Calculations on Ba₅PbGe₂ (space group I4/mcm) with r2SCAN yield an E_f of -0.70 eV per atom.
Calculations on LiHf2PTe2 (space group P-3m1) with r2SCAN yield a shear elastic modulus of 39.8 GPa and a Young's modulus E of 98.3 GPa.
Calculations on NaBiF₄ (space group P3) with r2SCAN+rVV10 yield an E_f of -2.81 eV per atom.
Calculations on KMgH₃ (space group Pm-3m) with r2SCAN yield a density ρ of 1.73 g/cc, an energy above the convex hull of competing phases of -34 meV/atom and an atomisation energy per atom of 2.27 eV per atom.
With r2SCAN, we obtain for Cr₃CoB₂ (space group Fmm2) a calculated electronic band gap of 0.00 eV.
Calculations on Li₂Cu₂Co₅O₁₀ (space group P-3m1) with r2SCAN (remark: the magnetic order is undecided) yield a maximum on-site magnetic moment of 0.31 μ_B, a μ_0M_s of 0.00 T, an absolute value of the spin polarization at E_F of 0.0 % and an energy by which FM order is favored over the best competing order of -4 meV per magnetic atom.
Calculations on CsAuF2 (space group I4/mcm) with HSE06 yield a volume per atom of 25.0 Å³/atom.
With r2SCAN+U+rVV10, we obtain for CoMn₂O₄ (space group Imma) a net magnetic moment μ of 0.71 Bohr magnetons per atom. As measured, CoMn2O4 (spinel) has a saturation moment per atom of 0.014 μB (4 K).